formula & space group & case & functional & remark & result \\
\hline
Hf$_{11}$N$_{12}$ & P$\bar{1}$ & interstitial H & r2SCAN meta-GGA & - & H binding energy (one added atom) -1.02 eV; excess volume of the cell with one added H atom over the pristine cell 3.2 Å3; net spin moment change of the simulation cell after inserting one hydrogen atom 0.00 μB \\
Co4Ni15Ge & P4/mmm & interstitial H & r2SCAN meta-GGA & - & H binding energy (one added atom) -0.07 eV; excess volume of the cell with one added H atom over the pristine cell 2.2 Å3; net spin moment change of the simulation cell after inserting one hydrogen atom -0.82 μB; net moment loss −ΔM on addition of one H atom 0.82 μB \\
La$_{3}$Pd$_{20}$Si$_{6}$ & Fm$\bar{3}$m & interstitial H & r2SCAN meta-GGA & - & H binding energy (one added atom) -0.07 eV; excess volume of the cell with one added H atom over the pristine cell 3.0 Å3; net spin moment change of the simulation cell after inserting one hydrogen atom 0.00 μB \\
Pu$_{2}$Ni$_{2}$Sn & P4/mbm & interstitial H & r2SCAN meta-GGA & - & H binding energy (one added atom) 0.39 eV; excess volume of the cell with one added H atom over the pristine cell 3.4 Å3; net spin moment change of the simulation cell after inserting one hydrogen atom 0.08 μB \\
Ir2BeGa & Fm-3m & interstitial H & r2SCAN meta-GGA & - & H binding energy (one added atom) -0.78 eV; excess volume of the cell with one added H atom over the pristine cell 3.5 Å3; net spin moment change of the simulation cell after inserting one hydrogen atom 0.00 μB \\
YCo(CN)$_{6}$ (yttrium hexacyanocobaltate) & P6$_{3}$/mmc & interstitial H & r2SCAN meta-GGA & - & H binding energy (one added atom) -0.92 eV; excess volume of the cell with one added H atom over the pristine cell 3.4 Å3; net spin moment change of the simulation cell after inserting one hydrogen atom 1 μB \\
Y$_{3}$Pd & Pnma & interstitial H & r2SCAN meta-GGA & - & H binding energy (one added atom) 0.98 eV; excess volume of the cell with one added H atom over the pristine cell 1.9 Å3; net spin moment change of the simulation cell after inserting one hydrogen atom -0.88 μB \\
ErPdPb & P$\bar{6}$2m & interstitial H & r2SCAN meta-GGA & 4f moments left out & H binding energy (one added atom) 0.55 eV; excess volume of the cell with one added H atom over the pristine cell 1.8 Å3; net spin moment change of the simulation cell after inserting one hydrogen atom 0.00 μB \\